{"compound": "BeCuHgSe3", "space_group": "Imm2, #44", "system": "lattice parameters set to BeHgCuS3 values", "method": "r2SCAN", "mean nearest-neighbour distance [Å]": 2.243}
{"compound": "Al6Cu5Ni", "space_group": "Cmmm, #65", "method": "r2SCAN", "ρ_calc [g/cm^3]": 5.890, "mean nearest-neighbour distance [Å]": 2.523, "unit-cell parameter a [Å]": 4.123, "unit-cell edge length b [Å]": 12.38, "c [Å]": 5.948, "avg. NN distance at the Cu site (8 neighbors) [Å]": 2.548}